Simulation summary

Formula & Space group & Case & Functional & Remark & Result \\
\hline
Ag3AlCuTi & Amm2, No. 38 & - & SOGGA & - & density of states within about 0.2 eV of the Fermi energy 0.357 states/eV per atom \\
Al3ReSi2Zr3 & P-62m, No. 189 & uniaxially strained by +3% along [0001] & PBEsol & - & density of states within about 0.2 eV of the Fermi energy 0.554 states/eV per atom; strain-induced change in total energy 8.484 meV per atom; axial stress under uniaxial loading (tensile positive) 5.496 GPa \\
Sn2SiPTe2 & P-4m2 & on the lattice of Ti2SiPTe2 & rVV10 & - & density of states within about 0.2 eV of the Fermi energy 0.454 states/eV per atom \\
AsC2PbV4 & P-6m2, No. 187 & - & LDA & - & density of states within about 0.2 eV of the Fermi energy 0.718 states/eV per atom \\
N3Zr4 & Cmmm, No. 65 & constrained to the Ti4N3 lattice & PBEsol & - & density of states within about 0.2 eV of the Fermi energy 0.379 states/eV per atom \\
Ba2BiNi4Sn3 & P-4m2, No. 115 & - & LDA & - & density of states within about 0.2 eV of the Fermi energy 0.675 states/eV per atom \\
CuGa2Pd & P4/mmm, No. 123 & - & WC & - & density of states within about 0.2 eV of the Fermi energy 0.302 states/eV per atom; average band velocity magnitude at E_F 8.376 10⁵ m/s \\
GeNi3Pd2Si3 & Amm2, No. 38 & - & WC & doubtful & density of states within about 0.2 eV of the Fermi energy 0.335 states/eV per atom \\
CoSiTi & P-62m, No. 189 & biaxially strained by -4.5% in the (10-10) plane & r²SCAN & - & density of states within about 0.2 eV of the Fermi energy 0.735 states/eV per atom; strain-induced change in total energy 66.64 meV per atom; average of the two in-plane principal stresses (tension taken as positive) -18.91 GPa \\
AsC2SbSc4 & P-6m2, No. 187 & - & WC & - & density of states within about 0.2 eV of the Fermi energy 0.311 states/eV per atom \\
Cu3Ti2 & Cmcm, No. 63 & - & PBEsol & - & density of states within about 0.2 eV of the Fermi energy 0.729 states/eV per atom; electron spin polarization in an energy window around E_F -8.96 %; maximum site-projected spin moment 0.291 μ_B \\
AlCTi2 MAX phase & P63/mmc, No. 194 & - & HSE03 & - & density of states within about 0.2 eV of the Fermi energy 0.261 states/eV per atom \\
CoIrLa & Imma, No. 74 & - & r²SCAN & - & density of states within about 0.2 eV of the Fermi energy 0.915 states/eV per atom \\
simple cubic elemental tin & - & - & HSE06 & - & density of states within about 0.2 eV of the Fermi energy 0.507 states/eV per atom; average band velocity magnitude at E_F 14.80 10⁵ m/s \\
PtS6Ti2 & P-3m1, No. 164 & - & vdW-DF3-opt1 & - & density of states within about 0.2 eV of the Fermi energy 0.182 states/eV per atom \\
B2Pt3Y & P6/mmm, No. 191 & constrained to the YRu3B2 lattice & PBEsol & - & density of states within about 0.2 eV of the Fermi energy 0.596 states/eV per atom \\
Cd3Sn2S2Te3 & R3m & - & PBEsol & - & density of states within about 0.2 eV of the Fermi energy 0.182 states/eV per atom \\
TiVO4 & I-4m2 & +0.75% biaxial strain in the (001) plane & r²SCAN & - & density of states within about 0.2 eV of the Fermi energy 0.525 states/eV per atom; electron spin polarization in an energy window around E_F 99.96 %; maximum site-projected spin moment 1.047 μ_B; strain-induced change in total energy 1.118 meV per atom; average of the two in-plane principal stresses (tension taken as positive) 2.390 GPa \\
Ni3Sn & Fm-3m & - & optB88-vdW & - & density of states within about 0.2 eV of the Fermi energy 0.712 states/eV per atom; average band velocity magnitude at E_F 4.640 10⁵ m/s \\
CaGa2MgNi & P4/mmm, No. 123 & at 3 GPa & HSE06 & - & density of states within about 0.2 eV of the Fermi energy 0.338 states/eV per atom \\
AuNi2Zn & I4/mmm, No. 139 & - & TPSS & doubtful: the average over energy may be far from the value at the Fermi level itself, and can even change the other way & density of states within about 0.2 eV of the Fermi energy 0.871 states/eV per atom \\
B2CeCo3 & P6/mmm, No. 191 & biaxially strained by +1% in the (0001) plane & GAM & - & density of states within about 0.2 eV of the Fermi energy 0.777 states/eV per atom; strain-induced change in total energy 2.053 meV per atom; average of the two in-plane principal stresses (tension taken as positive) 3.043 GPa \\
FeIr3Ta4 & I4/mmm, No. 139 & - & HSE06 & - & density of states within about 0.2 eV of the Fermi energy 0.719 states/eV per atom \\
Hg2Mg2Se5Sn & R3m, No. 160 & - & HSE06 & - & density of states within about 0.2 eV of the Fermi energy 0.127 states/eV per atom \\